Simulation summary

We ran r2SCAN+rVV10 on initially clean Si(100)-p(2×2) with buckled dimers after adsorption of 6.8 S atoms per nm² (lateral cell area of 1.18 nm²) (remark: a rebuilt layer, which a real surface needn't reach) and found that its no. of broken back bonds (whole cell) is 6. We ran r2SCAN+rVV10 on initially adsorbate-free monoclinic ZrO2(001) (restructured, HBr uptake of 2.8 molecules nm⁻²) (lateral cell area of 1.07 nm²) (remark: a rebuilt layer, which a real surface needn't reach) and found that its no. of broken back bonds (whole cell) is 1.